Calculated properties

PBE+rVV10L run on zinc blende GaP in F-43m, (001)-plane biaxial strain: +0.75% finished: hole mass (harmonic mean over directions) = 0.195 m_e, energy relative to the unstrained cell = 0.855 meV/atom, mean in-plane stress, positive in tension = 0.983 GPa; vs experiment: unstrained GaP (F-43m): hole mass = 0.6 m_e (single value)
MS2 run on ScBr3 in Pm-3m (remark: doubtful) finished: hole mass (harmonic mean over directions) = 1.356 m_e
LDA run on BN in P-6m2, (0001)-plane biaxial strain: -4.5%, cell clamped out of plane (remark: doubtful) finished: hole mass (harmonic mean over directions) = 0.819 m_e
LDA run on GaAl2Cu3O6 in C2/m (remark: doubtful) finished: hole mass (harmonic mean over directions) = 1.697 m_e
revPBE run on rock-salt NaF in Fm-3m, at 1.5 GPa (remark: doubtful) finished: hole mass (harmonic mean over directions) = 2.693 m_e
r2SCAN run on wurtzite ZnO, (0001)-plane biaxial strain: -1% finished: hole mass (harmonic mean over directions) = 0.567 m_e, energy relative to the unstrained cell = 1.660 meV/atom, mean in-plane stress, positive in tension = -2.159 GPa; vs experiment: unstrained ZnO (wurtzite, P63mc): hole mass = 0.59 m_e (single value)
PBEsol run on Li3Sb in Fm-3m, (001)-plane biaxial strain: +1.6%, cell clamped out of plane finished: hole mass (harmonic mean over directions) = 0.281 m_e, energy relative to the unstrained cell = 2.113 meV/atom, mean in-plane stress, positive in tension = 1.158 GPa
PBEsol run on Mg2SrN2 in P-3m1, lattice parameters set to CaMg2N2 values finished: hole mass (harmonic mean over directions) = 0.469 m_e
rVV10 run on B2NP in I-42d, (110)-plane biaxial strain: +0.5% finished: hole mass (harmonic mean over directions) = 0.879 m_e
PBEsol run on Al2InAs3 in I-4m2 finished: hole mass (harmonic mean over directions) = 0.159 m_e
PBEsol+D3(BJ) run on AlBPSb in P3m1, at p = 3 GPa finished: hole mass (harmonic mean over directions) = 0.287 m_e
revPBE+D3(BJ) run on AlGa2As3 in I-4m2 finished: hole mass (harmonic mean over directions) = 0.136 m_e
PBE+D3(BJ) run on AlB2N3 in I-4m2, (001)-plane biaxial strain: +1.6%, cell clamped out of plane (remark: doubtful) finished: hole mass (harmonic mean over directions) = 0.803 m_e
LDA run on rock-salt SrS in Fm-3m, -1.2% uniaxial strain along [111] finished: hole mass (harmonic mean over directions) = 0.551 m_e, energy relative to the unstrained cell = 0.794 meV/atom, uniaxial stress, positive in tension = -0.817 GPa
PBEsol run on ordered Cd0.5Zn0.5S in P-4m2 finished: hole mass (harmonic mean over directions) = 0.310 m_e, shear modulus (Hill average) = 24.08 GPa, Young's modulus (Hill average) = 64.82 GPa, elastic constant C11 = 108.6 GPa, elastic constant C12 = 38.55 GPa
PBEsol run on ordered AlP0.5As0.5 in P-4m2, (001)-plane biaxial strain: +2% finished: hole mass (harmonic mean over directions) = 0.270 m_e, shear modulus (Hill average) = 42.24 GPa, Young's modulus (Hill average) = 106.3 GPa, elastic constant C11 = 135.8 GPa, elastic constant C12 = 30.66 GPa
vdW-DF-C09 run on B6P in R-3m, (0001)-plane biaxial strain: -1.2% (remark: doubtful) finished: hole mass (harmonic mean over directions) = 0.760 m_e
LDA run on antiperovskite Ca3NSb finished: hole mass (harmonic mean over directions) = 0.138 m_e
PBE run on HfSiC2 in R3m, (0001)-plane biaxial strain: +2.4%, cell clamped out of plane (remark: doubtful) finished: hole mass (harmonic mean over directions) = 1.119 m_e
PBE+D3(BJ) run on Ga2AlP3 in I-4m2, on the lattice of In2AlP3 finished: hole mass (harmonic mean over directions) = 0.167 m_e
PW91 run on perovskite KMgF3 in Pm-3m, at 3 GPa (remark: doubtful) finished: hole mass (harmonic mean over directions) = 2.431 m_e
GLLB-SC run on vacancy-ordered double perovskite SnCs2Cl6, (001)-plane biaxial strain: +1%, cell clamped out of plane (remark: doubtful) finished: hole mass (harmonic mean over directions) = 2.342 m_e
PBE run on ordered In0.25Al0.75Sb0.5As0.5 in P-4m2 finished: hole mass (harmonic mean over directions) = 0.152 m_e
LDA run on AlGaInP3 in P3m1, [0001] axis strained uniaxially by +2.4% finished: hole mass (harmonic mean over directions) = 0.230 m_e, energy relative to the unstrained cell = 5.418 meV/atom, uniaxial stress, positive in tension = 3.400 GPa
AM05 run on CuAu-ordered GaAlAs2 in P-4m2, +1.6% uniaxial strain along [001], other dimensions held finished: hole mass (harmonic mean over directions) = 0.142 m_e, energy relative to the unstrained cell = 1.805 meV/atom, uniaxial stress, positive in tension = 1.685 GPa
WC run on Li2PtCl6 in Fm-3m finished: hole mass (harmonic mean over directions) = 2.067 m_e
PBEsol run on marcasite FeS2, at p = 5 GPa finished: hole mass (harmonic mean over directions) = 0.703 m_e
PBE run on ordered Sc0.5In0.5N in P3m1 (remark: doubtful) finished: hole mass (harmonic mean over directions) = 0.587 m_e
PBE run on K3Sb in P63/mmc (remark: doubtful) finished: hole mass (harmonic mean over directions) = 1.482 m_e
MS2 run on AlGaInAs3 in Imm2 finished: hole mass (harmonic mean over directions) = 0.150 m_e
PBEsol run on ordered Ga0.25Al0.75N in I-42m, (100)-plane biaxial strain: -4.5%, cell clamped out of plane (remark: doubtful) finished: hole mass (harmonic mean over directions) = 0.678 m_e
PBEsol run on zinc-blende CdTe in F-43m finished: hole mass (harmonic mean over directions) = 0.137 m_e, shear modulus (Hill average) = 14.06 GPa, Young's modulus (Hill average) = 37.90 GPa, elastic constant C11 = 52.73 GPa, elastic constant C12 = 35.73 GPa; vs experiment: hole mass = 0.66 m_e (zincblende), shear modulus = 14.2 GPa, Young's modulus = 36.52 GPa (cubic), C11 = 53.3 GPa (single crystal, 293 K, ultrasonic), C12 = 36.81 GPa (zincblende, 298 K)